Crystal, Space group, Functional, E_f [eV per atom]
hexagonal Ca-Mg-Au compound Ca₂Mg₁₂Au₇, "P6̄, #174", r²SCAN, -0.6